Computed values

[r2SCAN+rVV10] otherwise clean (110)-oriented InP surface, reaction C2H5* → H* + C2H4(g) (β-hydride elimination; the group's β H atom goes to a surface P atom that is bonded to its site) at two bonded surface atoms (In-C2H5 and bare P), 1.47 nm² cell (remark: the reference surface relaxed to a lower form): q_Bader of the reacting P atom at the TS = -0.61 e, q_Bader of the reacting In atom at the TS = 0.99 e, q_Bader of the reacting H atom at the TS = -0.08 e